Computed values

With DFT-LDA, we obtain for Sr2SeI2 (P-3m1, No. 164) (remark: without LO-TO splitting) a highest phonon wavenumber at q = 0 (without LO–TO splitting) of 169 cm-1.
With PET-OMat-S (machine-learned potential), we obtain for Nb2WTiC4 (P3m1, No. 156) (remark: doubtful: the cell is unstable against strain in DFT) an elastic stiffness c44 of 47.15 GPa, a Hill-averaged Poisson ratio of 0.335, a polycrystalline longitudinal sound velocity of 6.874 km s⁻¹, a transverse wave speed cT in a polycrystalline solid of 3.421 km s⁻¹ and a Debye temperature from elastic wave velocities of 511.2 K.
With r2SCAN meta-GGA, we obtain for CdHg2In3Sb3Te3 (Cm, No. 8) a formation energy per atom of -0.3 eV atom⁻¹.
With HSE12s, we obtain for Co6ZnGaPb4 (P6/mmm) (remark: doubtful: the cell isn't fully relaxed) a volume per atom of 21 Å^3/atom.
With GW (G₀W₀@HSE06), we obtain for Sc2AlN3 (P-3m1, No. 164) (-1.5% equibiaxial strain in (0001)) a theoretical Eg^dir of 3.202 eV.
With GGA-PBEsol, we obtain for Cr3Si-type Mo3Sn (-1.6% equibiaxial strain in (110)) a softest optical mode frequency at q = 0 (negative if unstable) of 104.5 cm-1.
With HSE06+D3(BJ), we obtain for HfSnSSe3 (Cm, No. 8) a theoretical bandgap energy of 1.1 eV.
Calculations on NiGa2S4 (C2/m) (-4.5% uniaxial strain along [010], other dimensions held) with HSE06 hybrid DFT yield a highest spin moment of any atom of 1.534 μB.
Calculations on ZnTlAlSeTe3 (P1, No. 1) with HSE06 hybrid DFT yield a theoretical Eg^dir of 1.270 eV.
With MACE-MPA-0+D3(BJ) (machine-learned potential), we obtain for Ba4SnGeSeS7 (P1, No. 1) an isotropic shear modulus μ (Hill approximation) of 13.57 GPa, an E_VRH of 35.77 GPa, a frequency of the highest optical mode at Γ in the computed cell of 369.4 cm-1, a mixing energy relative to Ba4Sn2SeS7 and Ba4Ge2SeS7 in the P1 structure of 5.166 meV/atom, a Hill-averaged Poisson ratio of 0.318 and a polycrystalline longitudinal sound velocity of 3.426 km s⁻¹.
Calculations on Si2CN4 (Aea2, No. 41) (-2.4% [100] uniaxial strain) with GFN1-xTB (tight binding) yield a volume per atom of 14 Å^3/atom.
With HLE16, we obtain for SrTiO3 (R-3c, No. 167) an ε∞ (isotropic average) of 6.316, a static refractive index n(0) averaged over directions of 2.513 and a birefringence (ne − no) of -0.002. As measured, SrTiO3 (Pm-3m) has an electronic permittivity of 6.1 (refractive index squared). As measured, SrTiO3 (cubic, Pm-3m) has a refractive index of 2.41 (298 K). As measured, SrTiO3 (phase not stated) has a size of the birefringence of 0.0024 (single crystal, fully 18O-substituted, approximate low-temperature maximum, under 1.40 kV/cm along [110], rotating analyzer).
Calculations on TiNbC (I41md, No. 109) with GGA-PBEsol yield an elastic stiffness c33 of 199.7 GPa, an elastic stiffness c44 of 104.3 GPa, a Hill-averaged Poisson ratio of 0.395, a polycrystalline longitudinal sound velocity of 6.221 km s⁻¹, a transverse wave speed cT in a polycrystalline solid of 2.597 km s⁻¹ and a Debye temperature from elastic wave velocities of 369.0 K.
Calculations on CdSnAsSb (R3m) with BEEF-vdW yield a density of states within about 0.2 eV of the Fermi energy of 0.082 states/eV per atom.
Calculations on NbV2Si6 (C222, No. 21) with HISS yield a theoretical bandgap energy of 0.0 eV.
With DFT-LDA, we obtain for NbCoSi (F-43m, No. 216) (+1.5% [111] uniaxial strain) a volume per atom of 14 Å^3/atom.